Calculated properties

In on Ga's site next to interstitial F in wurtzite GaN in P63mc (charge 0, spin 1/2, about C1 symmetry, nucleus: Ga with 4 N at 1.90 to 1.93 Å, 1.9 Å from the atom with the most spin) was studied in DFT-HSE06 (remark: this charge is never the stable one; the sign means little, as η is near 1), where its quadrupole coupling eQVzz/h of ⁶⁹Ga equals 15.1 MHz and its field-gradient asymmetry η equals 0.93.